ClHOSr (P63mc, no. 186), +2.25% equibiaxial strain in (11-20), other strain components zero by PBEsol (remark: doubtful) -> harmonic average of the effective mass of holes over crystal directions 1.983 mₑ